{"compound": "Rh_4 cluster on the clean RuO2(110) surface", "system": "lowest form found, unreacted with the surface", "method": "GGA-PBEsol", "remark": "the same calculation in r2SCAN+rVV10 missed its lab check; includes a change of the slab's own moment; the slab's magnetism may be an artefact; its magnetic state differs between methods", "binding energy per atom against isolated adatoms (positive if bound) [eV]": 1.11, "energy to detach one atom as an isolated adatom [eV]": 2.02}
{"compound": "amorphous In-Ga-Zn oxide (In:Ga:Zn = 1:1:2)", "system": "In atom (bonded to 5 O; 2.09 Å from the defect) at an O vacancy (charge +2; the missing O was bonded to 3 In and 1 Zn; nearest metals In at 2.1 Å, In at 2.2 Å, Zn at 2.4 Å, In at 2.8 Å and Zn at 3.5 Å)", "method": "LAK on r²SCAN geometries", "remark": "such values missed their lab check, which had only other elements; a learned potential made the glass; includes a lasting rearrangement of the glass", "quadrupole coupling C_Q of ¹¹⁵In [MHz]": 239}
{"compound": "the reaction Ti(CH3)Cl3* + AlH3* → Ti(CH3)Cl2* + AlH3Cl* on Al-terminated γ-TiAl(110)", "method": "rev-vdW-DF2", "remark": "this method missed its lab check", "activation barrier from the separately adsorbed reactants [eV]": 1.16}
{"compound": "antipolar Pbca phase of HfO2 with 6.25% Ti substitution on the cation sublattice", "system": "clamped to the polar phase's (111) plane at +3% biaxial strain, in its own lowest orientation, one quasi-random Hf30Ti2O64 cell", "method": "HSE06 on r²SCAN+rVV10 geometries", "remark": "not checked against measurements", "highest filled level relative to the polar Pca21 film's (aligned at the anions) [eV]": 0.02, "lowest empty level relative to the polar Pca21 film's (aligned at the anions) [eV]": -0.22}
{"compound": "TiO2 (rutile phase, 8-f.u. supercell, 1 Ti replaced with Sn)", "system": "(110) film clamped to the lattice of SnO2, space group Cm, the ideal rutile cell's axes a ≤ b", "method": "GGA-PBEsol", "remark": "the same calculation in PBEsol on the r2SCAN+rVV10 structure missed its lab check", "optical permittivity along a": 6.24, "optical permittivity along b": 6.24, "optical permittivity along c": 6.98}
{"compound": "c-In₂O₃", "system": "erbium on the indium site, In site with C2 symmetry, neutral charge state, defect concentration 1 × 10²⁰ cm⁻³", "method": "HSE06 (partly with r²SCAN force constants) + T-matrix and Boltzmann transport", "remark": "the same calculation in r2SCAN missed its lab check", "lattice thermal conductivity at 300 K (with only the defect's mass change) [W/(m K)]": 12.4, "lattice thermal conductivity at 300 K (with only the defect's force-constant change) [W/(m K)]": 12.7}
{"compound": "H-covered 4H-SiC(000-1) with bilayer steps, apart from the reacting sites", "system": "reaction NH3(g) → NH2* + H* (dissociative adsorption; NH2 goes to the Si atom and H to the C atom) at an atom of a step's edge and the lower terrace's nearest (bare Si and bare C), 2.62 nm² cell", "method": "r²SCAN+rVV10", "remark": "not checked against measurements", "adsorption energy before reaction (negative if bound) [eV]": -0.19, "reaction energy (from the separated reactants to the product) [eV]": -3.95}
{"compound": "Al3Lu", "space_group": "Pm-3m", "system": "interstitial C", "method": "RPBE + defect scattering theory", "remark": "not checked against measurements", "residual resistivity in the dilute limit [μΩ cm per at.%]": 11.5}
{"compound": "aqueous-phase complexation reaction WO2(OH)2(H2O)2 + C9H7NO ⇌ WO2(C9H6NO)(OH)(H2O) + 2 H2O", "system": "ligand, in any protonation state: 8-hydroxyquinolinate", "method": "PBE0-D3(BJ)/SMD//B3LYP-D4 with no outer waters", "remark": "not checked against measurements, and ωB97M-V/SMD's mean absolute error on binding constants is 8.1 log units", "log10 of the equilibrium constant at 25 °C": 8.1}
{"compound": "diamond cubic Si", "space_group": "Fd-3m", "system": "S on Si's site next to a vacancy of Si, charge -1, spin 1/2, about Cs symmetry, nucleus: Si with 4 Si at 2.36 to 2.40 Å, 4.14 Å from the atom with the most spin, mean of 2 alike", "method": "HSE", "remark": "sensitive to the k-mesh; rough, as it's sensitive to the k-mesh; the isotropic part lacks core polarization", "principal ²⁹Si hyperfine value (smallest in size) [MHz]": -27.8, "principal ²⁹Si hyperfine value (middle in size) [MHz]": -28.9, "principal ²⁹Si hyperfine value (largest in size) [MHz]": -40.2}
{"compound": "amorphous In-Ga-Zn oxide (In:Ga:Zn = 1:3:6)", "system": "Zn atom (bonded to 4 O; 3.84 Å from the defect) (the higher in coupling of 2 such) at an O vacancy holding one H (charge -1; as H on metal; the missing O was bonded to 2 Ga and 1 Zn; nearest metals Ga at 1.8 Å, Zn at 2.0 Å, Ga at 2.4 Å, Zn at 2.5 Å and Zn at 3.1 Å)", "method": "LAK on r²SCAN geometries", "remark": "such values missed their lab check; a learned potential made the glass; it may ionize in a larger cell; metals trap two of the electrons, and in HSE06 such forms are almost never as stable as charge +1; the sign means little, as η is near 1", "quadrupole coupling C_Q of ⁶⁷Zn [MHz]": 18.5}
{"compound": "Al2O3 on Al0.25Ga0.75N(0001)", "system": "O atom (bonded to 2 Al at 1.71 to 1.72 Å with an angle of 137°; 5.1 Å from the defect's centre; 1.5 Å into the amorphous Al2O3 from the interface at the N face (000-1) of Al0.25Ga0.75N) at an O vacancy (charge 0; 1.1 Å into the amorphous Al2O3 from the interface at the N face (000-1) of Al0.25Ga0.75N) in a stack", "method": "HSE06 ΔSCF", "remark": "atoms' shifts narrowly missed their lab check; one small model of the interface; the glass has partly ordered; atoms move off their sites", "core-level O 1s binding-energy shift (relative to the same atom without the defect) [eV]": 0.05}